Computed values

## Pb3Au2Zn2P4 in P-3m1, no. 164, [11-20], [0001] shear strain component = +3.6%
r²SCAN results
density of states within about 0.4 eV of the Fermi level: 0.178 states/eV per atom
energy relative to the unstrained cell: 2.691 meV/atom
shear stress: 1.083 GPa

## Cu3AsSe4 in Pc, no. 7
HSE results
density of states within about 0.4 eV of the Fermi level: 0.469 states/eV per atom

## CoFe in P-3m1, no. 164
DFT-LDA results
density of states within about 0.4 eV of the Fermi level: 1.023 states/eV per atom
spin polarisation near the Fermi level: -49.83 %
largest spin moment on one atom: 2.573 μB
experiment: Fe0.5Co0.5 (alloy): ordered moment 2.9 μB (for Fe, neutron diffraction)

## Y6AgIn5 in Cmmm, +1.6% uniaxial strain along [001]
r²SCAN results
density of states within about 0.4 eV of the Fermi level: 0.577 states/eV per atom

## Ti6Nb3FeRu2 in Cmmm, no. 65, -1.5% [100] uniaxial strain
r²SCAN results
density of states within about 0.4 eV of the Fermi level: 0.793 states/eV per atom
energy relative to the unstrained cell: 0.928 meV/atom
uniaxial stress, positive in tension: -1.377 GPa

## Ti3Nb4N7 in R-3m, no. 166, pressure: 1.5 GPa
GGA-PBEsol results
density of states within about 0.4 eV of the Fermi level: 0.439 states/eV per atom

## Ca8Li6AlCd in Cmmm, no. 65, same cell size and shape as Ca8Zn6AlCd
GGA-PBEsol results
density of states within about 0.4 eV of the Fermi level: 0.776 states/eV per atom

## Nb3SnO8 in P2, no. 3
GGA-PBEsol results
density of states within about 0.4 eV of the Fermi level: 0.388 states/eV per atom

## GaBNSb in P3m1, at 3 GPa
DFT-LDA results
density of states within about 0.4 eV of the Fermi level: 0.143 states/eV per atom

## CoIn2 in Fddd, no. 70, pressure: 5 GPa
r2SCAN+rVV10 results
density of states within about 0.4 eV of the Fermi level: 0.828 states/eV per atom

## NbVMo4 in P21/m, no. 11, biaxially strained by +1.2% in the (001) plane
GGA-PBEsol results
density of states within about 0.4 eV of the Fermi level: 0.578 states/eV per atom
energy relative to the unstrained cell: 5.349 meV/atom
mean in-plane stress, positive in tension: 4.580 GPa

## ZrTi4Se10 in P-3m1, no. 164, pressure: 1 GPa
rVV10 results
density of states within about 0.4 eV of the Fermi level: 0.396 states/eV per atom

## cobalt sesquioxide in Ia-3, no. 206, same cell size and shape as Mn2O3
PBEsol+SOC results
density of states within about 0.4 eV of the Fermi level: 1.002 states/eV per atom
largest spin moment on one atom: 1.660 μB
largest orbital moment on one atom, in size: 0.161 μB

## SnSi6C2Ge5 in R3m
GGA-PBEsol results
density of states within about 0.4 eV of the Fermi level: 0.091 states/eV per atom

## W5MoN6 in P3m1, no. 156, +2% (0001) biaxial strain, out-of-plane dimension fixed
WC results
density of states within about 0.4 eV of the Fermi level: 0.711 states/eV per atom

## WMo2O8 in P-3m1, no. 164, biaxially strained by +3% in the (001) plane
DFT-LDA results
density of states within about 0.4 eV of the Fermi level: 0.318 states/eV per atom

## ZrTa5C3Ge3 in P3m1
GGA-PBEsol results
density of states within about 0.4 eV of the Fermi level: 0.592 states/eV per atom

## TaMnSe5 in P21/m, no. 11, ferromagnetic
r2SCAN+rVV10 results
density of states within about 0.4 eV of the Fermi level: 0.262 states/eV per atom
spin polarisation near the Fermi level: 63.26 %
largest spin moment on one atom: 3.788 μB

## Ba3Nb2TiO9 in P-3m1, at 5 GPa
rMS-RPBEl results
density of states within about 0.4 eV of the Fermi level: 0.228 states/eV per atom

## TiRh4Zn2Ge in P4/mmm, no. 123, ordered P4/mmm structure with 100% unlike-atom pairs
r²SCAN results
density of states within about 0.4 eV of the Fermi level: 0.315 states/eV per atom

## Ta8Nb3 in C2/m, -2% biaxial strain in the (001) plane
GGA-PBEsol results
density of states within about 0.4 eV of the Fermi level: 1.317 states/eV per atom
energy relative to the unstrained cell: 12.57 meV/atom
mean in-plane stress, positive in tension: -5.629 GPa

## Hf2RuPt in Pmmm, no. 47
GGA-PBEsol results
remark: doubtful: it relaxed to a cell whose proportions differ from the given one's by over 8%
density of states within about 0.4 eV of the Fermi level: 0.750 states/eV per atom

## Ti12CO3N2 in Cmm2, no. 35, pressure: 10 GPa
vdW-DF2 results
density of states within about 0.4 eV of the Fermi level: 0.554 states/eV per atom

## TiSnS2Se2 in P-3m1, no. 164, same cell size and shape as TiPtS2Se2
rev-vdW-DF2 results
density of states within about 0.4 eV of the Fermi level: 0.290 states/eV per atom